Within HSE06 hybrid DFT, monoclinic HfTiCN (No. 10) is found to have a DOS near E_F (about ±0.2 eV) of 0.235 states/eV per atom.